PET-OMat-S (machine-learned potential) run on Co4FeNi(11-20) slab in P3m1, 3.7 Å film finished: surface energy per unit area = 2.49 J/m²